Calculated properties

GaP [P4/mmm, #123] | LDA (VWN) | density of states N(E) averaged over approximately E_F ± 0.2 eV: 0.510 states/eV per atom | Fermi velocity averaged over the Fermi surface: 10.95 10⁵ m/s
Ag3In3SnSb [Pm, #6] | LDA | density of states N(E) averaged over approximately E_F ± 0.2 eV: 0.349 states/eV per atom
Pt2Ni3Ge2Si3 [P3m1, #156], at 3 GPa | PBEsol | density of states N(E) averaged over approximately E_F ± 0.2 eV: 0.447 states/eV per atom
Mn2IrCoGe2 [P-6m2, #187], +1% biaxial strain in the (0001) plane | PBEsol | density of states N(E) averaged over approximately E_F ± 0.2 eV: 0.718 states/eV per atom | spin polarization near E_F: -3.81 % | highest spin moment of any atom: 2.700 Bohr magnetons | energy relative to the unstrained structure: 3.732 meV atom⁻¹ | avg. in-plane stress (+ = tension): 4.368 GPa
WMoGeSi3 [Amm2], -2.25% uniaxial strain along [001], other dimensions held | PBE (remark: doubtful) | density of states N(E) averaged over approximately E_F ± 0.2 eV: 0.093 states/eV per atom
PtPdNi2Ge4 [Pm, #6] | PBEsol | density of states N(E) averaged over approximately E_F ± 0.2 eV: 0.364 states/eV per atom
RbSn2PCl6 [P4/mmm, #123] | PBEsol | density of states N(E) averaged over approximately E_F ± 0.2 eV: 1.391 states/eV per atom
TaTiRu2 [P4/mmm, #123], +1.5% shear strain between [110] and [001] | PBE (remark: doubtful) | density of states N(E) averaged over approximately E_F ± 0.2 eV: 0.885 states/eV per atom